V_O near the a-SiO2/a-InGaZnO4 interface, 1.3 Å into the amorphous InGaZnO4 from interface 1, at a site bonded to 1 Ga + 2 In
functional: HSE
remark: one site in one model
net spin moment of the cell at charge +2: 0.00 Bohr magnetons
shortest In–In internuclear distance across the vacancy with defect charge q = +2: 3.90 angstrom

Al_Ga with added H near the a-Al2O3/a-InGaZnO4 interface, 6.3 Å into the amorphous InGaZnO4 from interface 1
functional: HSE
remark: one site in one model
net spin moment of the cell at charge +1: 0.00 Bohr magnetons

O dangling bond (backed by one Si) near the interface of SiO2 on the polar faces of 4H-SiC, 3.3 Å into the amorphous SiO2 from interface 1, the Si face, (0001), of 4H-SiC against SiO2
functional: HSE
remark: one site in one model
net spin moment of the cell at charge -1: 0.00 Bohr magnetons
shortest bond length of the O atom, to Si, charge state -1: 1.528 angstrom
q_IAO(O), charge state -1: -1.03 e

V_O near the a-Al2O3/a-InGaZn4O7 interface, 0.1 Å into the amorphous Al2O3 from interface 1, at a site bonded to 2 Al + 2 Zn
functional: HSE
remark: one site in one model
net spin moment of the cell at charge 0: 0.00 Bohr magnetons
shortest Zn–Zn internuclear distance across the vacancy with defect charge q = 0: 2.55 angstrom

single Si vacancy in the near-interface region of SiO2 on (110)-oriented Si, 6.7 Å into the Si from interface 1, at a site bonded to 4 Si
functional: HSE
remark: one site in one model
net spin moment of the cell at charge +2: 0.00 Bohr magnetons
shortest Si–Si internuclear distance across the vacancy with defect charge q = +2: 3.48 angstrom

O2 on Te's site in free-standing monolayer 2H-MoTe2
functional: HSE
remark: the spin is unsure; may be a broken-symmetry spin state; such sites, shapes and spins missed their lab check
total spin magnetisation (q = -2): 2 Bohr magnetons